[PBEsol] Ta/N co-substituted polar orthorhombic ZrO2, Ta at 3.12% of the cation sublattice and N at 1.56% of the anion sublattice, stress-free, one quasi-random Zr31TaO63N cell, single domain, axis 1 the long one and 3 along the polarization as counted from fluorite (remark: not checked against measurements): elastic constant C11 = 366 GPa, elastic constant C22 = 378 GPa, elastic constant C33 = 369 GPa, elastic constant C23 = 127 GPa, elastic constant C13 = 112 GPa, elastic constant C12 = 144 GPa